compound, space group, system, functional, remark, Ta 4f XPS chemical shift vs. Ta on the Hf site (q = +1) [eV], "initial-state term of ΔEB(Ta 4f) (reference: Ta on the Hf site, defect charge +1) [eV]", final-state relaxation contribution to the Ta 4f BE shift (reference: Ta on the Hf sublattice at charge +1) [eV]
HZO (HfZrO4), #7, "N–Ta complex (N_O–Ta_Hf), polar orthorhombic phase, Hf and Zr in alternate (001) planes, charge 0, on the O site with 2 Hf at 2.13 to 2.25 Å and 2 Zr at 2.13 to 2.26 Å, atom: Ta with 1 N at 1.97 Å and 6 O at 1.98 to 2.22 Å, part of the defect", r2SCAN ΔSCF, "such values missed their lab check, which had only other elements; the frozen core may make Ta's shifts 10 to 20% too large", -0.81, -0.69, -0.12